Compound; Symmetry; Functional; Wavenumber of the lowest-lying optical phonon at the Brillouin zone centre (negative if imaginary) [cm-1]; Average lattice thermal conductivity at 300 K [W/(m K)]; Average lattice thermal conductivity of the isotopically pure crystal at 300 K [W/(m K)]
Ba3SSe2; C2/c; r²SCAN; 64.46; 4.161; 4.194